DFT results

- TiV2Si6 in C222, (001) surface, 6.4 Å film: r2SCAN E_vac − EF 4.10 eV
- Au4GaSnSb2 in I4/mmm, (100) surface, 5.6 Å film: HSE06 E_vac − EF 4.45 eV
- Ru₆Pt(100) in C2/m, 13.3-Å-thick slab: vdW-DF3-opt2 E_vac − EF 4.97 eV
- LaIrAl₂(110) in Cmcm, 7.8-Å-thick slab: r2SCAN E_vac − EF 4.24 eV
- Ti3In, (001) film, about 10 Å thick ({10-10} on the underlying hexagonal axes), with Al for the outermost In: r2SCAN E_vac − EF 4.05 eV
- VMo₂(010) in Cmcm, 19.5-Å-thick slab: r2SCAN+D3(BJ) E_vac − EF 4.60 eV
- PdIn2 in Fm-3m, (111) surface, 7.3 Å film: r2SCAN+D3(BJ) (remark: doubtful) E_vac − EF 4.19 eV
- RuH in Fm-3m, (110) surface, 9.8 Å film: r2SCAN E_vac − EF 4.42 eV
- NbMo₃(110) in Fm3̄m, 11.2-Å-thick slab: PBEsol E_vac − EF 4.57 eV
- manganese aluminum germanide (MnAlGe) in Pnma, (100) surface plane, 6.2-Å-thick slab: PBEsol (remark: doubtful: a missing or small moment may come from starting with too little spin, or none) E_vac − EF 4.34 eV
- Sc₄PtCu₂Ga(101̄0) in R3̄m, 6.6-Å-thick slab: r2SCAN+SOC E_vac − EF 3.43 eV
- TaW₃(010) in Immm, 9.0-Å-thick slab: optB86b-vdW E_vac − EF 4.87 eV